A W-for-Hf substitution complexed with a C-for-O substitution (W_Hf–C_O) in m-HfO2 (charge 0, on the O site with 3 Hf at 2.04 to 2.14 Å, atom: C with 1 W at 1.77 Å and 2 Hf at 2.20 to 2.26 Å, part of the defect) was studied in PBEsol ΔSCF on r2SCAN geometries (remark: such values missed their lab check), where its ΔEB(C 1s) relative to C_i (q = +4) equals -9.79 eV.

A C atom (in C5H12CuNO; bonded to 3 H and C) of the adsorbed product of the step O-H* + Cu(dmap)2 → O-Cu(dmap)* + Hdmap (dmap = 1-dimethylamino-2-propoxo) on α-cristobalite SiO2(101) with 4.9 single silanols per nm² (coverage 0.61 per nm²) was studied in HSE06 ΔSCF on r2SCAN+rVV10 geometries (remark: not checked against measurements; the product may have lower forms), where its C 1s binding energy shift relative to C bonded to 4 H in gas-phase CH4 equals 0.05 eV.